At the DFT-HSE06 level, B on Si's site next to interstitial C in diamond cubic Si (Fd-3m) (charge 0, spin 1/2, about C2v symmetry, nucleus: Si with 1 C at 1.87 Å and 3 Si at 2.34 to 2.44 Å, 1.87 Å from the atom with the most spin, mean of 2 alike) (remark: the isotropic part lacks core polarization) shows a ²⁹Si principal hyperfine coupling constant (smallest in magnitude) of 27.6 MHz, a median-magnitude eigenvalue of A(²⁹Si) of 28.7 MHz and a ²⁹Si principal hyperfine coupling constant of largest magnitude of 30.1 MHz.
According to DFT-HSE06, Al on Si's site next to a vacancy of C in 4H-SiC (P63mc) (4H polytype, charge 0, spin 1/2, on the hexagonal site of C and the quasi-cubic site of Si, about Cs symmetry, nucleus: Si with 3 C at 1.87 to 1.88 Å, with the most spin) (remark: the isotropic part lacks core polarization) has a ²⁹Si principal hyperfine coupling constant (smallest in magnitude) of -296 MHz, a median-magnitude eigenvalue of A(²⁹Si) of -297 MHz and a ²⁹Si principal hyperfine coupling constant of largest magnitude of -444 MHz.
According to DFT-HSE06, B(Si)–C(Si) in beta-silicon nitride (charge +1, spin 1, about Cs symmetry, nucleus: Si with 4 N at 1.73 to 1.75 Å, 3.15 Å from the atom with the most spin, mean of 2 alike) (remark: the isotropic part lacks core polarization) has a ²⁹Si principal hyperfine coupling constant (smallest in magnitude) of 2.15 MHz, a median-magnitude eigenvalue of A(²⁹Si) of 3.62 MHz and a ²⁹Si principal hyperfine coupling constant of largest magnitude of 3.69 MHz.